Calculated properties

When Ga0.5In0.5As (alloy, F-43m) is measured, the band gap is 0.72 eV (polycrystal, 300 K, direct, n = 5e16 to 2.5e18 cm-3, photoconductivity). At the LDA level, ordered Ga₀.₅In₀.₅As [F4̄3m] shows a calculated band gap of 0.0 eV. According to HSE06@PBE, ordered Ge₀.₅Si₂.₅N₄ [I4̄] ((001) in-plane biaxial strain of +3%) has a calculated band gap of 4.9 eV. Measurements on unstrained SrSe (phase not stated) find a band gap of 3.81 eV (2 K, indirect, X-Γ). According to GW (G₀W₀@PBE), the strontium selenide SrSe [Fm3̄m] (lattice fixed to that of CaSe) has a calculated band gap of 2.9 eV. According to PBE+D3(BJ), ZrPtS2Se2 [P2/m] has a calculated band gap of 0.4 eV. At the RPBE level, Cd4STe2Se [Pmm2] shows a calculated band gap of 0.5 eV. At the mBJ level, Bi1 Ge2 Sb1 Te5 [Cm] (remark: doubtful: the gap is so narrow that the bands may be crossed or inverted) shows a calculated band gap of 0.1 eV. As measured, Si0.5Ge0.5 (alloy, amorphous) has an optical gap of 1.45 eV (film, hydrogenated a-Si,Ge:H, about 50 at.% Ge, glow discharge, Tauc plot). According to PBEsol, SiGe [Cm] has a calculated band gap of 0.4 eV. Measurements on unstrained ScN (Fm-3m) find a band gap of 0.9 eV. According to HSE06, rocksalt ScN (uniaxially strained by +3% along [001]) (remark: doubtful: the step to a band edge, which was taken from another method's bands, may not hold here) has a calculated band gap of 0.9 eV. According to HSE06@PBE, CdB2HfO6 [R-3] (+2.4% biaxial strain in the (0001) plane) has a calculated band gap of 5.5 eV. In the lab, PbGeO3 (phase not stated) shows an optical gap of 3.94 eV (powder, nanostructure, flower-like microstructures of nanorods 100-300 nm wide, optical absorption edge). At the HSE06 level, cubic perovskite PbGeO₃ (uniaxially strained by -2% along [001]) shows a calculated band gap of 0.8 eV. At the HSE06@PBE level, the lead strontium zirconium oxide PbSrZr₂O₆ [P4/mmm] (at p = 12 GPa) shows a calculated band gap of 4.7 eV. At the SCAN level, As1 Bi1 Ga2 [P3m1] shows a calculated band gap of 0.0 eV. At the LAK level, Ge1 Sb2 Sn1 Te5 [Cm] shows a calculated band gap of 0.0 eV. According to PBEsol, intermetallic MoCo₂ [Fd3̄m] ((001) in-plane biaxial strain of +2.4%) has a calculated band gap of 0.0 eV. At the PBEsol level, Ti2RuSeS2 [C2] shows a calculated band gap of 0.0 eV. According to MS2, intermetallic MgYAuPb [F4̄3m] ((001) in-plane biaxial strain of +1%) has a calculated band gap of 0.0 eV. At the PBEsol+D3(BJ) level, In1 Sb1 Te3 [R3m] shows a calculated band gap of 0.0 eV. At the HSE06 level, ordered AlSb₀.₂₅As₀.₇₅ [P4̄3m] (uniaxially strained by +1.5% along [001]) shows a calculated band gap of 1.4 eV. At the HSEsol level, ordered Cd₀.₄Zn₀.₆S₀.₈Se₀.₂ [R3m] ((0001) in-plane biaxial strain of -3.6%) shows a calculated band gap of 1.4 eV. According to r2SCAN, intermetallic AgAl [Pm] ((001) plane strained biaxially by +3%, remaining dimensions unchanged) has a calculated band gap of 0.0 eV. According to optB86b-vdW, SnMgS2 [P4/mmm] has a calculated band gap of 0.0 eV. According to LDA, the manganese silver nitride Mn₃AgN [P4̄m2] has a calculated band gap of 0.0 eV. Experimentally, unstrained HgTe (F-43m) has a band gap of 0.0 eV (300 K). At the GW (G₀W₀@PBE) level, cinnabar HgTe ((0001) plane strained biaxially by +1%, remaining dimensions unchanged) shows a calculated band gap of 1.3 eV. According to PW91, intermetallic NiFe [C2/m] (uniaxially strained by +3% along [010]) has a calculated band gap of 0.0 eV.